Computed values

We ran DFT (PBEsol) on Nb replacing Ti (NbTi) in Hf3ZrTi2N6 in No. 2 (1 in every 4 substituted) and found that its D(E) averaged from about 0.4 eV below to about 0.4 eV above EF is 0.353 states/eV per atom. We ran WC on Si6C5Ge in No. 25 and found that its D(E) averaged from about 0.4 eV below to about 0.4 eV above EF is 0.079 states/eV per atom. When Se replacing As (SeAs) (next to 3 Al and 3 Ga) in ordered Ga0.25Al0.75As in No. 12 (doped with 6.25% selenium and biaxially strained by -1.2% in the (11-20) plane) is calculated with r2SCAN meta-GGA, the D(E) averaged from about 0.4 eV below to about 0.4 eV above EF is 0.207 states/eV per atom. When Bi substituting for Sn (site 1 of 2) in Sn2Pb3Ge5 in R3m (25% Bi) is calculated with DFT (PBEsol), the D(E) averaged from about 0.4 eV below to about 0.4 eV above EF is 0.205 states/eV per atom. We ran DFT (PBEsol) on A15 Mo3Si in Pm-3n and found that its D(E) averaged from about 0.4 eV below to about 0.4 eV above EF is 0.498 states/eV per atom. We ran DFT-LDA on Cl replacing Te (ClTe) (site 2 of 3) in Hf3SSe2Te3 in No. 156 (16.7% Cl substitution) and found that its D(E) averaged from about 0.4 eV below to about 0.4 eV above EF is 0.306 states/eV per atom. When PtNiGeSi in No. 6 is calculated with r2SCAN meta-GGA, the D(E) averaged from about 0.4 eV below to about 0.4 eV above EF is 0.318 states/eV per atom. When WTi3O8 in No. 21 is calculated with r2SCAN meta-GGA (remark: doubtful), the D(E) averaged from about 0.4 eV below to about 0.4 eV above EF is 0.410 states/eV per atom and the spin polarisation in the vicinity of the Fermi level is 63.43 %.